Calculated properties

Formula & Space group & Case & Functional & Magnetic moment per atom [μ_B/atom] \\
\hline
orthorhombic FePdCo$_{6}$ & Pmm2 & - & DFT-LDA & 1.5 \\
Cd2In3MnS8 & R-3m & on the lattice of Mg2In3MnS8 & DFT-LDA & 0.2 \\